DFT results

1. monoclinic Ga2O3, (Cl_O + Li_Ga) complex, lowest-energy configuration for each charge state: DD-r2SCAN (remark: the supercell may bias an open shell's anisotropy; not checked against measurements) lowest eigenvalue of the elastic dipole tensor in charge state +1, with the Fermi level at the VBM (positive for lattice expansion) 10.7 eV, intermediate principal double-force moment of the defect (elastic dipole, positive = expansive), charge +1, Fermi level at the top of the valence band 12.5 eV, maximum eigenvalue of the elastic dipole tensor Pij for q = +1 and EF = E_VBM (positive = expansive) 15.0 eV
2. 4H-SiC, (B_C + V_C) complex, lowest-energy configuration for each charge state: DD-r2SCAN (remark: not checked against measurements) lowest eigenvalue of the elastic dipole tensor in charge state -1, with the Fermi level at the VBM (positive for lattice expansion) -10.4 eV, intermediate principal double-force moment of the defect (elastic dipole, positive = expansive), charge -1, Fermi level at the top of the valence band -0.1 eV, maximum eigenvalue of the elastic dipole tensor Pij for q = -1 and EF = E_VBM (positive = expansive) 23.2 eV
3. InGaZnO4 (space group P2/m), (H_i + O_i) complex, cation-ordered structure, lowest-energy configuration for each charge state: DD-r2SCAN (remark: not checked against measurements) lowest eigenvalue of the elastic dipole tensor in charge state +1, with the Fermi level at the VBM (positive for lattice expansion) 9.9 eV, intermediate principal double-force moment of the defect (elastic dipole, positive = expansive), charge +1, Fermi level at the top of the valence band 15.3 eV, maximum eigenvalue of the elastic dipole tensor Pij for q = +1 and EF = E_VBM (positive = expansive) 24.0 eV
4. α-quartz SiO2 (space group P3221), Be_Si defect, lowest-energy configuration for each charge state: HSEsol (remark: not checked against measurements) lowest eigenvalue of the elastic dipole tensor in charge state -2, with the Fermi level at the VBM (positive for lattice expansion) -2.5 eV, intermediate principal double-force moment of the defect (elastic dipole, positive = expansive), charge -2, Fermi level at the top of the valence band -0.1 eV, maximum eigenvalue of the elastic dipole tensor Pij for q = -2 and EF = E_VBM (positive = expansive) 0.5 eV
5. polar orthorhombic HfO2 (space group Pca21), P_i defect, at the energy minimum of the migration path: HSE06 hybrid DFT (remark: a rival form or path lies close; not checked against measurements) lowest eigenvalue of the elastic dipole tensor in charge state -1, with the Fermi level at the VBM (positive for lattice expansion) 18.7 eV, intermediate principal double-force moment of the defect (elastic dipole, positive = expansive), charge -1, Fermi level at the top of the valence band 33.7 eV, maximum eigenvalue of the elastic dipole tensor Pij for q = -1 and EF = E_VBM (positive = expansive) 39.1 eV
6. diamond cubic Si (space group Fd-3m), As on Si's site next to a vacancy of Si, in its lowest form at each charge: HSEsol lowest eigenvalue of the elastic dipole tensor in charge state +1, with the Fermi level at the VBM (positive for lattice expansion) -19.6 eV, intermediate principal double-force moment of the defect (elastic dipole, positive = expansive), charge +1, Fermi level at the top of the valence band -8.7 eV, maximum eigenvalue of the elastic dipole tensor Pij for q = +1 and EF = E_VBM (positive = expansive) 2.8 eV
7. α-GaN, Ta_i defect, at the energy minimum of the migration path: r2SCAN meta-GGA (remark: a rival form or path lies close; the supercell may bias an open shell's anisotropy; not checked against measurements) lowest eigenvalue of the elastic dipole tensor in charge state +2, with the Fermi level at the VBM (positive for lattice expansion) 23.3 eV, intermediate principal double-force moment of the defect (elastic dipole, positive = expansive), charge +2, Fermi level at the top of the valence band 29.5 eV, maximum eigenvalue of the elastic dipole tensor Pij for q = +2 and EF = E_VBM (positive = expansive) 32.0 eV
8. wurtzite AlN (space group P63mc), C on N's site, in its lowest form at each charge: r2SCAN meta-GGA (remark: not checked against measurements) lowest principal elastic dipole moment at charge 0 (positive sign: defect expands the lattice) 0.7 eV, intermediate principal elastic dipole component, charge 0 (sign convention: positive = expansive) 7.5 eV, P1 in the 0 charge state (elastic dipole principal values ordered P1 ≥ P2 ≥ P3, positive for dilatation of the crystal) 7.5 eV
9. α-Al2O3, Y_Al defect, lowest-energy configuration for each charge state: HSE06 hybrid DFT (remark: the supercell may bias an open shell's anisotropy; not checked against measurements) lowest eigenvalue of the elastic dipole tensor in charge state +1, with the Fermi level at the VBM (positive for lattice expansion) 20.6 eV, intermediate principal double-force moment of the defect (elastic dipole, positive = expansive), charge +1, Fermi level at the top of the valence band 22.0 eV, maximum eigenvalue of the elastic dipole tensor Pij for q = +1 and EF = E_VBM (positive = expansive) 26.1 eV
10. HfSiO4 (space group I41/amd), vacancy of O next to a vacancy of O, in its lowest form at each charge: r2SCAN meta-GGA (remark: not checked against measurements) lowest eigenvalue of the elastic dipole tensor in charge state +2, with the Fermi level at the VBM (positive for lattice expansion) -5.3 eV, intermediate principal double-force moment of the defect (elastic dipole, positive = expansive), charge +2, Fermi level at the top of the valence band -4.4 eV, maximum eigenvalue of the elastic dipole tensor Pij for q = +2 and EF = E_VBM (positive = expansive) 7.0 eV
11. C (space group Fd-3m), N_i defect, lowest-energy configuration for each charge state: DD-r2SCAN lowest eigenvalue of the elastic dipole tensor in charge state +1, with the Fermi level at the VBM (positive for lattice expansion) 10.2 eV, intermediate principal double-force moment of the defect (elastic dipole, positive = expansive), charge +1, Fermi level at the top of the valence band 18.7 eV, maximum eigenvalue of the elastic dipole tensor Pij for q = +1 and EF = E_VBM (positive = expansive) 57.3 eV
12. beta-Si3N4 (space group P63/m), Ag_Si defect, lowest-energy configuration for each charge state: HSE06 hybrid DFT (remark: the supercell may bias an open shell's anisotropy; not checked against measurements) lowest eigenvalue of the elastic dipole tensor in charge state -1, with the Fermi level at the VBM (positive for lattice expansion) 13.1 eV, intermediate principal double-force moment of the defect (elastic dipole, positive = expansive), charge -1, Fermi level at the top of the valence band 20.5 eV, maximum eigenvalue of the elastic dipole tensor Pij for q = -1 and EF = E_VBM (positive = expansive) 28.1 eV